* non-crystalline Al0.43Ba0.32Si0.25O1.139N0.217: r2SCAN+rVV10 (remark: a learned potential made the glass) density 3.918 g/cm³, Young's modulus 76.1 GPa, mean coordination of the cations 5.07, mean bond length 2.230 Å, formation energy -2.88 eV/atom
* amorphous As14Se86: r2SCAN+rVV10 (remark: a learned potential made the glass) density 4.186 g/cm³, Young's modulus 11.1 GPa, mean coordination 2.14, mean bond length 2.383 Å, formation energy 0.0510 eV/atom
* amorphous Al41Zn39B20 oxide: r2SCAN+rVV10 (remark: a learned potential made the glass) density 3.781 g/cm³, Young's modulus 101 GPa, mean coordination of the cations 4.09, mean bond length 1.802 Å, formation energy -2.51 eV/atom
* amorphous Si71Al29 oxynitride with 61% N: r2SCAN+rVV10 (remark: a learned potential made the glass) density 2.895 g/cm³, Young's modulus 179 GPa, mean coordination of the cations 4.03, mean bond length 1.746 Å, formation energy -1.79 eV/atom
* non-crystalline 55.6HfO2–18.3Al2O3–26SiO2 (mol%): r2SCAN+rVV10 (remark: a learned potential made the glass) density 6.223 g/cm³, Young's modulus 122 GPa, mean coordination of the cations 5.25, mean bond length 1.947 Å, formation energy -3.39 eV/atom
* non-crystalline 73.4SnO2–19.6Al2O3–7Ga2O3 (mol%): r2SCAN+rVV10 (remark: a learned potential made the glass) density 5.669 g/cm³, Young's modulus 150 GPa, mean coordination of the cations 5.43, mean bond length 1.983 Å, formation energy -2.18 eV/atom
* non-crystalline 28.2Bi2O3–51.3SiO2–20.5PbO (mol%): r2SCAN+rVV10 (remark: a learned potential made the glass) density 6.480 g/cm³, Young's modulus 52.3 GPa, mean coordination of the cations 4.80, mean bond length 2.111 Å, formation energy -2.10 eV/atom
* non-crystalline 81SiO2–19ZnO (mol%): r2SCAN+rVV10 (remark: a learned potential made the glass) density 2.527 g/cm³, Young's modulus 57.3 GPa, mean coordination of the cations 3.94, mean bond length 1.681 Å, formation energy -2.76 eV/atom
* non-crystalline Si28Ge5Se67: r2SCAN+rVV10 (remark: a learned potential made the glass) density 3.384 g/cm³, Young's modulus 12.8 GPa, mean coordination 2.66, mean bond length 2.305 Å, formation energy -0.360 eV/atom
* amorphous Ni50Ti21Zr21Co8: r²SCAN (remark: a learned potential made the glass) density 7.433 g/cm³, mean coordination 12.2, mean bond length 2.718 Å, formation energy -0.291 eV/atom
* non-crystalline 75.7HfO2–18.3Al2O3–5.9TiO2 (mol%): r2SCAN+rVV10 (remark: a learned potential made the glass) density 7.622 g/cm³, Young's modulus 140 GPa, mean coordination of the cations 5.81, mean bond length 2.027 Å, formation energy -3.55 eV/atom
* non-crystalline 75.1SnO2–10.5In2O3–14.4HfO2 (mol%): r2SCAN+rVV10 (remark: a learned potential made the glass) density 7.073 g/cm³, Young's modulus 133 GPa, mean coordination of the cations 6.00, mean bond length 2.100 Å, formation energy -2.02 eV/atom